Computed values

formula & system & method & remark & lg θ_eq for molecular adsorption at 250 °C, with no reactions considered \\
\hline
bare Cu(111) & tricarbonyl(trimethylenemethane)ruthenium adsorbed on a full inhibitor layer of butanoic acid (bound by nPrCOOH → C4H7O2* + ½ H2; 6.1 per nm²), 1.48 nm² cell, gas at 10 Pa & transition-state theory on rev-vdW-DF2//r2SCAN+rVV10 & not checked against measurements; with estimated vibrations & -11.3 \\
W(110) (clean surface) & tris(cyclopentadienyl)lanthanum adsorbed on a full inhibitor layer of (dimethylamino)trimethylsilane (bound by SiMe3(NMe2) → SiC5H14N* + ½ H2; 2.0 per nm²), less one molecule per cell,, in-plane cell area 1.48 nm², pressure of the gas 10 Pa & transition-state theory on optB88-vdW//r2SCAN+rVV10 & not checked against measurements; with estimated vibrations & 0.0 \\
bare (100) face of TiN & tricarbonyl(trimethylenemethane)ruthenium adsorbed on a full inhibitor layer of phenol (bound by phenol → C6H5O* + ½ H2; 5.6 per nm²), less one molecule per cell,, in-plane cell area 1.78 nm², pressure of the gas 10 Pa & transition-state theory on r2SCAN+rVV10 & not checked against measurements; with estimated vibrations & -7.1 \\
amorphous HfO2 with 6.7 OH per nm² & (cyclopentadienyl)tris(dimethylamido)hafnium adsorbed on a full inhibitor layer of trimethoxy(phenyl)silane (bound by SiPh(OMe)3 + H* → SiC8H11O2* + CH4O; 2.5 per nm²), 1.19 nm² cell, gas at 10 Pa & transition-state theory on rev-vdW-DF2//r2SCAN+rVV10 & not checked against measurements; one patch of a glass that a learned potential made; with estimated vibrations & -9.2 \\